Calculated properties

SevenNet-0 (machine-learned potential) gives a neutral Ge-on-Au antisite (site 4 of 7) in Au14CuGe in Amm2 (32-atom cell, from the pure elements) (remark: doubtful: it relaxed to a cell whose proportions differ from the given one's by over 8%) a ΔEf of 0.15 eV.